Simulation summary

crystal & method & triplet-to-singlet excitation energy [eV] \\
\hline
OV (q = 0) in zinc-blende SiC with two C atoms (one side, one back) and strain components (+2%, +2%, −2%) & r2SCAN with broken-symmetry determinants & 0.064 \\
neutral OV center in 3C-SiC under (+1.8, +1.8, 0)% strain & r2SCAN with broken-symmetry determinants & 0.17 \\
negatively charged NV center with a side-site silicon atom in diamond strained by (+1%, +1%, 0%) with carbon-13 at 0.56% and silicon-29 at 10% abundance & r2SCAN broken-symmetry total energies & 0.16 \\